First-principles data

- 2H-WSe2 (P63/mmc), interstitial P: DD-RSH-CAM charge-state transition level (−/0) referenced to the VBM 0.45 eV, charge-state transition level (−/0) under the CBM 1.07 eV
- B-Ta2O5, Cu in an interstitial position (Cu_i): HSE06 (remark: further charges may be stable) charge-state transition level (2+/3+) referenced to the VBM 0.85 eV, charge-state transition level (2+/3+) under the CBM 3.85 eV, charge-state transition level (+/2+) referenced to the VBM 2.56 eV, charge-state transition level (+/2+) under the CBM 2.14 eV, charge-state transition level (0/+) referenced to the VBM 4.67 eV, charge-state transition level (0/+) under the CBM 0.03 eV